Calculated properties

At the r2SCAN with a full core hole level, an O atom (of a hydroxyl; neighbours Zn at 2.02 Å (which has 4 O), Zn at 2.11 Å (5 O), Zn at 2.12 Å (4 O); H at 0.968 Å; 0.97 Å from the defect) at interstitial H (charge +1; as a hydroxyl; nearest metals Zn at 2.3 Å, Zn at 2.4 Å, Zn at 2.5 Å, Zn at 2.7 Å and Zn at 2.7 Å) in amorphous Ga-Zn oxide (Ga:Zn = 1:5) (remark: such values missed their lab check; a learned potential made the glass; includes a lasting rearrangement of the glass) shows a shift of the onset of the O K-edge absorption (relative to the same atom without the defect) of 1.72 eV and a shift of the centroid of the O K-edge absorption (relative to the same atom without the defect) of 0.64 eV.

According to r2SCAN with half a core hole, an O atom (neighbours Zn at 1.90 Å (which has 4 O), Ga at 1.92 Å (4 O), Zn at 1.96 Å (4 O), In at 2.27 Å (6 O); 2.8 Å from the defect) at an O vacancy (charge +2; the missing O was bonded to 2 In and 1 Zn; nearest metals Zn at 2.4 Å, Zn at 2.6 Å, In at 2.7 Å, In at 3.0 Å and In at 3.1 Å) in amorphous In-Ga-Zn-O (In:Ga:Zn = 2:1:3) (remark: such values missed their lab check; a learned potential made the glass) has a shift of the onset of the O K-edge absorption (relative to the same atom without the defect) of -0.62 eV and a shift of the centroid of the O K-edge absorption (relative to the same atom without the defect) of -0.27 eV.

At the r2SCAN with half a core hole level, an O atom (neighbours Ga at 1.88 Å (which has 5 O), Ga at 2.01 Å (6 O), In at 2.17 Å (6 O), In at 2.34 Å (6 O); 2.69 Å from the defect) at an O vacancy (charge +2; the missing O was bonded to 1 In and 2 Ga; nearest metals Ga at 2.1 Å, In at 2.1 Å, Ga at 2.2 Å, Ga at 2.6 Å and Ga at 3.4 Å) in amorphous indium gallium oxide with an atomic In:Ga ratio of 1:2 (remark: such values missed their lab check; a learned potential made the glass) shows a shift of the onset of the O K-edge absorption (relative to the same atom without the defect) of -0.11 eV and a shift of the centroid of the O K-edge absorption (relative to the same atom without the defect) of -0.49 eV.

According to LAK with a full core hole on r2SCAN geometries, an O atom (neighbours Ga at 1.90 Å (which has 4 O), Ga at 1.93 Å (4 O), Ga at 1.98 Å (4 O); 3.88 Å from the defect) at an O vacancy (charge +2; the missing O was bonded to 3 Ga; nearest metals Ga at 2.0 Å, Ga at 2.1 Å, Ga at 2.5 Å, In at 3.0 Å and Ga at 3.3 Å) in amorphous In-Ga oxide (In:Ga = 1:5) (remark: such values missed their lab check; a learned potential made the glass) has a shift of the onset of the O K-edge absorption (relative to the same atom without the defect) of 0.14 eV and a shift of the centroid of the O K-edge absorption (relative to the same atom without the defect) of -0.17 eV.

According to LAK with a full core hole on r2SCAN geometries, an O atom (neighbours Ga at 1.87 Å (which has 4 O), In at 2.00 Å (4 O), In at 2.25 Å (5 O); 2.16 Å from the defect) at an O vacancy (charge +2; the missing O was bonded to 3 In and 1 Ga; nearest metals In at 2.3 Å, Ga at 2.4 Å, In at 2.6 Å, In at 2.8 Å and In at 3.8 Å) in amorphous indium gallium oxide with an atomic In:Ga ratio of 1:1 (remark: such values missed their lab check; a learned potential made the glass) has a shift of the onset of the O K-edge absorption (relative to the same atom without the defect) of -0.97 eV and a shift of the centroid of the O K-edge absorption (relative to the same atom without the defect) of -0.37 eV.

According to LAK with a full core hole on r2SCAN geometries, an O atom (neighbours Zn at 1.93 Å (which has 4 O), Zn at 2.07 Å (3 O), In at 2.16 Å (6 O), In at 2.41 Å (6 O); 3.54 Å from the defect) at an O vacancy (charge 0; the missing O was bonded to 1 In and 2 Zn; nearest metals Zn at 1.7 Å, In at 1.8 Å, Zn at 2.4 Å, In at 3.5 Å and In at 3.5 Å) in amorphous indium zinc oxide with an atomic In:Zn ratio of 2:1 (remark: such values missed their lab check; a learned potential made the glass; includes a lasting rearrangement of the glass) has a shift of the onset of the O K-edge absorption (relative to the same atom without the defect) of 0.48 eV and a shift of the centroid of the O K-edge absorption (relative to the same atom without the defect) of 0.01 eV.

At the r2SCAN with half a core hole level, an O atom (of a hydroxyl; neighbours Zn at 1.97 Å (which has 4 O), Zn at 2.07 Å (4 O), In at 2.27 Å (5 O); H at 0.969 Å; 0.97 Å from the defect) at interstitial H (charge +1; as a hydroxyl; nearest metals Zn at 2.4 Å, Zn at 2.5 Å, Zn at 2.7 Å, In at 2.8 Å and Zn at 3.0 Å) in amorphous indium zinc oxide with an atomic In:Zn ratio of 1:3 (remark: such values missed their lab check; a learned potential made the glass) shows a shift of the onset of the O K-edge absorption (relative to the same atom without the defect) of 2.39 eV and a shift of the centroid of the O K-edge absorption (relative to the same atom without the defect) of 1.56 eV.

According to r2SCAN with a full core hole, an O atom (neighbours Ga at 1.93 Å (which has 4 O), Zn at 1.97 Å (4 O), Ga at 2.00 Å (4 O), In at 2.21 Å (5 O); 2.47 Å from the defect) at an O vacancy (charge +2; the missing O was bonded to 2 In, 1 Ga and 1 Zn; nearest metals Ga at 2.0 Å, In at 2.1 Å, Zn at 2.2 Å, In at 2.2 Å and In at 3.4 Å) in amorphous In-Ga-Zn-O (In:Ga:Zn = 3:2:1) (remark: such values missed their lab check; a learned potential made the glass) has a shift of the onset of the O K-edge absorption (relative to the same atom without the defect) of 0.26 eV and a shift of the centroid of the O K-edge absorption (relative to the same atom without the defect) of -0.08 eV.

At the r2SCAN with half a core hole level, an O atom (neighbours Ga at 1.80 Å (which has 4 O), Zn at 1.95 Å (4 O), Zn at 1.98 Å (4 O); 3.4 Å from the defect) at an O vacancy (charge 0; the missing O was bonded to 2 Ga and 1 Zn; nearest metals Ga at 1.5 Å, Ga at 1.7 Å, Zn at 2.5 Å, Ga at 3.5 Å and Ga at 3.8 Å) in amorphous Ga-Zn oxide (Ga:Zn = 1:1) (remark: such values missed their lab check; a learned potential made the glass) shows a shift of the onset of the O K-edge absorption (relative to the same atom without the defect) of -0.36 eV and a shift of the centroid of the O K-edge absorption (relative to the same atom without the defect) of 0.10 eV.

At the r2SCAN with half a core hole level, an O atom (of a hydroxyl; neighbours In at 2.16 Å (which has 6 O), In at 2.25 Å (6 O), Zn at 2.26 Å (5 O), Zn at 2.45 Å (5 O); H at 0.969 Å; 0.97 Å from the defect) at interstitial H (charge +1; as a hydroxyl; nearest metals In at 2.5 Å, Zn at 2.5 Å, Zn at 2.7 Å, Zn at 2.7 Å and In at 2.7 Å) in amorphous InGaZnO4 (cooled at 270 K/ps) (remark: such values missed their lab check; a learned potential made the glass) shows a shift of the onset of the O K-edge absorption (relative to the same atom without the defect) of 2.41 eV and a shift of the centroid of the O K-edge absorption (relative to the same atom without the defect) of 1.38 eV.

According to r2SCAN with half a core hole, an O atom (neighbours Ga at 1.95 Å (which has 4 O), Ga at 1.95 Å (4 O), Ga at 1.97 Å (3 O), Zn at 2.20 Å (4 O); 2.59 Å from the defect) at an O vacancy (charge 0; the missing O was bonded to 2 Ga and 2 Zn; nearest metals Ga at 1.6 Å, Ga at 1.7 Å, Zn at 2.6 Å, Zn at 2.8 Å and Zn at 3.3 Å) in amorphous gallium zinc oxide with an atomic Ga:Zn ratio of 1:2 (remark: such values missed their lab check; a learned potential made the glass; includes a lasting rearrangement of the glass) has a shift of the onset of the O K-edge absorption (relative to the same atom without the defect) of -0.25 eV and a shift of the centroid of the O K-edge absorption (relative to the same atom without the defect) of -0.49 eV.

At the r2SCAN with a full core hole level, an O atom (of a hydroxyl; neighbours Ga at 1.89 Å (which has 4 O), Ga at 1.89 Å (4 O); H at 0.973 Å; 0.97 Å from the defect) at interstitial H (charge +1; as a hydroxyl; nearest metals Ga at 2.4 Å, Ga at 2.4 Å, Ga at 2.8 Å, Ga at 3.0 Å and Ga at 3.1 Å) in amorphous gallium zinc oxide with an atomic Ga:Zn ratio of 5:1 (remark: such values missed their lab check; a learned potential made the glass) shows a shift of the onset of the O K-edge absorption (relative to the same atom without the defect) of 2.38 eV and a shift of the centroid of the O K-edge absorption (relative to the same atom without the defect) of 0.73 eV.

According to r2SCAN with a full core hole, an O atom (neighbours Ga at 1.89 Å (which has 6 O), In at 2.23 Å (6 O), In at 2.26 Å (6 O), In at 2.28 Å (4 O); 3.51 Å from the defect) at an O vacancy (charge 0; the missing O was bonded to 2 In and 2 Ga; nearest metals In at 1.7 Å, Ga at 1.7 Å, In at 2.1 Å, Ga at 2.9 Å and Ga at 3.6 Å) in amorphous In-Ga oxide (In:Ga = 2:1) (remark: such values missed their lab check; a learned potential made the glass; includes a lasting rearrangement of the glass) has a shift of the onset of the O K-edge absorption (relative to the same atom without the defect) of -0.48 eV and a shift of the centroid of the O K-edge absorption (relative to the same atom without the defect) of 0.13 eV.

According to r2SCAN with a full core hole, an O atom (neighbours Zn at 1.89 Å (which has 3 O), Zn at 1.94 Å (4 O), Zn at 1.98 Å (4 O), Zn at 2.00 Å (4 O); 3.04 Å from the defect) at an O vacancy (charge +2; the missing O was bonded to 1 In and 3 Zn; nearest metals Zn at 2.4 Å, Zn at 2.5 Å, Zn at 2.7 Å, Zn at 3.1 Å and In at 3.1 Å) in amorphous indium zinc oxide with an atomic In:Zn ratio of 1:5 (remark: such values missed their lab check; a learned potential made the glass; includes a lasting rearrangement of the glass) has a shift of the onset of the O K-edge absorption (relative to the same atom without the defect) of -0.10 eV and a shift of the centroid of the O K-edge absorption (relative to the same atom without the defect) of 0.19 eV.

According to LAK with a full core hole on r2SCAN geometries, an O atom (of a hydroxyl; neighbours Zn at 1.99 Å (which has 4 O), In at 2.17 Å (6 O), Ga at 2.27 Å (5 O); H at 0.982 Å; 0.98 Å from the defect) at interstitial H (charge +1; as a hydroxyl; nearest metals Zn at 2.3 Å, Ga at 2.6 Å, Ga at 2.7 Å, In at 2.9 Å and Zn at 2.9 Å) in amorphous In-Ga-Zn-O (In:Ga:Zn = 1:1:4) (remark: such values missed their lab check; a learned potential made the glass) has a shift of the onset of the O K-edge absorption (relative to the same atom without the defect) of 1.63 eV and a shift of the centroid of the O K-edge absorption (relative to the same atom without the defect) of 1.05 eV.

At the r2SCAN with a full core hole level, an O atom (neighbours Ga at 1.83 Å (which has 4 O), Zn at 2.00 Å (4 O), In at 2.11 Å (5 O); 2.72 Å from the defect) at an O vacancy (charge 0; the missing O was bonded to 2 In and 2 Zn; nearest metals Zn at 1.8 Å, In at 1.9 Å, Zn at 2.1 Å, In at 2.4 Å and Ga at 3.4 Å) in amorphous In-Ga-Zn oxide (In:Ga:Zn = 4:2:3) (remark: such values missed their lab check; a learned potential made the glass) shows a shift of the onset of the O K-edge absorption (relative to the same atom without the defect) of -0.25 eV and a shift of the centroid of the O K-edge absorption (relative to the same atom without the defect) of -0.11 eV.

At the r2SCAN with half a core hole level, an O atom (neighbours Ga at 1.87 Å (which has 4 O), Zn at 1.93 Å (4 O), In at 2.23 Å (6 O); 1.43 Å from the defect) at an O vacancy (charge +2; the missing O was bonded to 2 Ga and 1 Zn; nearest metals Zn at 2.0 Å, Ga at 2.3 Å, Ga at 2.6 Å, In at 3.0 Å and Ga at 3.7 Å) in amorphous In-Ga-Zn-O (In:Ga:Zn = 1:4:1) (remark: such values missed their lab check; a learned potential made the glass; includes a lasting rearrangement of the glass) shows a shift of the onset of the O K-edge absorption (relative to the same atom without the defect) of 0.31 eV and a shift of the centroid of the O K-edge absorption (relative to the same atom without the defect) of -0.65 eV.

At the LAK with a full core hole on r2SCAN geometries level, an O atom (of a hydroxyl; neighbours Zn at 2.01 Å (which has 4 O), Zn at 2.08 Å (4 O), Zn at 2.14 Å (5 O); H at 0.974 Å; 0.97 Å from the defect) at interstitial H (charge +1; as a hydroxyl; nearest metals Zn at 2.5 Å, Zn at 2.5 Å, Zn at 2.5 Å, Zn at 2.6 Å and Zn at 2.8 Å) in amorphous In-Ga-Zn-O (In:Ga:Zn = 5:1:6) (remark: such values missed their lab check; a learned potential made the glass; includes a lasting rearrangement of the glass) shows a shift of the onset of the O K-edge absorption (relative to the same atom without the defect) of 1.80 eV and a shift of the centroid of the O K-edge absorption (relative to the same atom without the defect) of 0.92 eV.

At the r2SCAN with a full core hole level, an O atom (neighbours In at 2.06 Å (which has 5 O), Zn at 2.10 Å (4 O), Zn at 2.15 Å (5 O), In at 2.29 Å (5 O); 2.8 Å from the defect) at an O vacancy (charge +2; the missing O was bonded to 2 In and 1 Zn; nearest metals Zn at 2.3 Å, In at 2.5 Å, In at 2.9 Å, Zn at 3.2 Å and In at 3.2 Å) in amorphous indium zinc oxide with an atomic In:Zn ratio of 5:1 (remark: such values missed their lab check; a learned potential made the glass) shows a shift of the onset of the O K-edge absorption (relative to the same atom without the defect) of -0.10 eV and a shift of the centroid of the O K-edge absorption (relative to the same atom without the defect) of 0.01 eV.

At the r2SCAN with a full core hole level, an O atom (neighbours Ga at 1.84 Å (which has 4 O), Zn at 1.90 Å (3 O), Zn at 2.13 Å (4 O), In at 2.37 Å (6 O); 3.01 Å from the defect) at an O vacancy (charge +2; the missing O was bonded to 1 In, 1 Ga and 1 Zn; nearest metals Zn at 2.4 Å, In at 2.9 Å, Ga at 3.2 Å, Ga at 3.3 Å and Ga at 3.4 Å) in amorphous In-Ga-Zn-O (In:Ga:Zn = 1:3:2) (remark: such values missed their lab check; a learned potential made the glass) shows a shift of the onset of the O K-edge absorption (relative to the same atom without the defect) of -0.01 eV and a shift of the centroid of the O K-edge absorption (relative to the same atom without the defect) of 0.13 eV.

At the r2SCAN with half a core hole level, the O atom (of those within 4 Å) whose 1s level changes most at an O vacancy (charge +2) in amorphous In-Ga-Zn-O (In:Ga:Zn = 3:1:1) (remark: such values missed their lab check; a learned potential made the glass; some sites aren't minima in HSE06; some sites include a lasting rearrangement of the glass) shows a shift of the onset of the O K-edge absorption (relative to the same atom without the defect, mean over the 4 sites where it's bonded to 3 In) of -0.11 eV, a shift of the onset of the O K-edge absorption (relative to the same atom without the defect, mean over the 4 sites where it's bonded to 4 In) of -0.52 eV, a shift of the onset of the O K-edge absorption (relative to the same atom without the defect, mean over the 5 sites where it's bonded to 1 In, 1 Ga and 1 Zn) of -0.43 eV, a shift of the centroid of the O K-edge absorption (relative to the same atom without the defect, mean over 34 sites) of -0.14 eV, a shift of the centroid of the O K-edge absorption (relative to the same atom without the defect, lowest of 34 sites) of -0.48 eV and a shift of the centroid of the O K-edge absorption (relative to the same atom without the defect, highest of 34 sites) of 0.19 eV.